## (001) CaNiIn2 surface (space group Cmcm, orthorhombic), 7.5 Å thick
DFT (PBEsol) results
surface energy: 1.19 J/m²